At the PBEsol level, alpha-quartz-type beryllium fluoride(0001) surface (slab thickness = 8.7 Å) shows a surface energy of 0.88 J/m2.
According to PBEsol, Au₃Cu in #123 has a density of states within about 0.2 eV of the Fermi level of 0.266 states/eV per atom and a mean Fermi velocity of 10.11 10⁵ m/s.
At the RPBE level, hexagonal close-packed platinum(11-20) surface (slab thickness = 5.5 Å) shows a density of states within about 0.2 eV of the Fermi level of 1.864 states/eV per atom.
At the PBE level, a S-on-As substitution (S_{As}) in cubic aluminum arsenide (1 out of 16) (remark: doubtful) shows a net spin moment of the cell of 0.165 μB and a largest spin moment on one atom of 0.003 μB.
According to LDA, a Bi-on-Te substitution (Bi_{Te}) in Sn₂S₂SeTe in #156 ((0001) biaxial strain ε∥ = -0.75% (ordered-cell indexing), 1 of 4 sublattice sites) has a density of states within about 0.4 eV of the Fermi level of 0.287 states/eV per atom.
According to PBEsol, Ga₃PAsSb in #156 has a volume of 23.7 Å³/atom.
At the PBEsol level, Fe₂W₂Ni in #65 shows a mean distance from W to its 8 nearest neighbours of 2.570 Å.
At the GFN1-xTB (tight binding) level, a Mg-on-Si substitution (Mg_{Si}) in Ge₂SiC in #156 (1 out of 9) shows a density of states within about 0.4 eV of the Fermi level of 0.172 states/eV per atom.
At the PBE+D3 level, wurtzite magnesium telluride(10-10) surface (slab thickness = 4.0 Å) shows an electron affinity of 2.91 eV.
According to PET-MAD-S 1.6 (machine-learned potential), Cd₃SeTe₂ in #156 has a formation energy of -0.63 eV/atom.
According to PBEsol, a neutral Hf vacancy in HfZrN in Pmn21 (24-atom cell, from the pure elements) has a formation energy of 4.15 eV.
According to optB86b-vdW, the (11-20) surface of alpha-NaAlO2 in R-3m (8.6 Å film) (remark: doubtful: it includes the strain energy of another functional's geometry) has a surface energy of 1.67 J/m2.
According to PBE, β-germanium nitride in #176 has a volume of 12.7 Å³/atom.
According to r2SCAN, the (100) surface of YSc5N6 in C2/m (13.8 Å film) has an ionization energy of 3.94 eV.
According to PBE+D3(BJ), a nanosheet of LaYTe₆ in #38 (number of layers: 2) has a work function of 4.85 eV.
In the lab, Mg0.5Zn0.5O (alloy) shows a band gap of 4.5 eV (film, metastable solid solution). According to r2SCAN+rVV10, an Al-on-Mg substitution (Al_{Mg}) in MgZnO₂ in #160 (25% Al doping) has a computed widest gap near the Fermi level of 1.795 eV and a computed gap between filled and empty levels of 0.000 eV.